compound	space group	system	theory	result
zirconium antimonide Zr₃Sb₄	I4/mmm, #139	substitutional scandium impurity at the zirconium site (ScZr) (14-fold site), 1 out of 15	r2SCAN meta-GGA	density of states within about 0.4 eV of the Fermi energy 0.466 states/eV per atom
ScHfAg	-	(001) film, about 12 Å thick ({001} on the underlying tetragonal axes)	DFT-LDA	work function 3.26 eV
scandium palladium telluride Sc₂Pd₈Te	P4/mmm, #123	substitutional selenium impurity at the tellurium site (SeTe), 1 out of 4	r2SCAN meta-GGA	density of states within about 0.4 eV of the Fermi energy 0.303 states/eV per atom
strontium copper cobalt fluoride SrCuCo₂F₈	Cmmm, #65	(0 1 0) facet, 3.6-Å-thick slab	r2SCAN meta-GGA	⟨dNN⟩ 2.017 Å; height difference between the highest and lowest nuclei in the film 2.499 Å; shortest interatomic distance 1.935 Å